| crystal | space group | case | theory | mean density of states in a window of roughly ±0.2 eV centred on EF [states/eV per atom] |
|---|---|---|---|---|
| HfPd4In3(100) | I4/mmm | 6.9 Å film | DFT-r2SCAN | 0.420 |
| C40 tantalum digermanide(0001) | P6422 | 6.7 Å film | DFT-r2SCAN | 0.483 |